First-principles data

orthorhombic MgZn₂CdO₄ in Pmmm by r2SCAN (remark: doubtful: it includes the strain energy of another functional's geometry) → mixing energy relative to MgCd₃O₄ and MgZn₃O₄ in the Pmmm structure 37.10 meV atom⁻¹